Simulation summary

| Formula | Space group | System | Functional | Computed band-gap energy [eV] |
|---|---|---|---|---|
| Ti6CSb2 | P-62m | - | r²SCAN | 0.00 |
| GaAl2As2Sb | #44 | +3.6% biaxial strain in the (010) plane, other dimensions held | HSE | 1.33 |
| ZnPd2Cu | #225 | -0.8% biaxial strain in the (110) plane | HSE | 0.00 |
| Y4Pt3Pd | #123 | - | rMS-RPBEl | 0.00 |